According to r²SCAN+rVV10, a neutral selenium vacancy (site 4 of 4) in NbWMo2Se8 (space group Imm2) (24-atom supercell, elemental reference states) (remark: doubtful: the cells may differ in a second way, such as a distortion that only some of them made, so their differences needn't come from the stated change) has an E_form of 3.00 eV.